At the r²SCAN level, Al₂GaB₃N₃P₃ in P31m, No. 157 (remark: doubtful: it includes the strain energy of another functional's geometry) shows an enthalpy of mixing ΔH_mix from the P3m1 end members AlBNP and GaBNP of -1.065 meV per atom.
At the HSE06@PBE level, N substituting for O (site 2 of 3) in In2Si2O7 in C2/m (4.76% N) shows a calculated highest occupied to lowest unoccupied eigenvalue gap of 2.453 eV, a total magnetization of the cell of 1 Bohr magnetons and a largest local magnetic moment (spin contribution) of 0.265 Bohr magnetons.
According to PBE0@PBE, an isolated sheet of CdPbO₂ in P4mm, No. 99 (1 layer) (remark: doubtful) has an E_vac − E_CBM of 2.01 eV.
According to GGA-PBEsol, the Ge₄SSeTe₂ (010) surface in Cm, No. 8 (4.0 Å film) has a γ_surf of 0.26 J m⁻².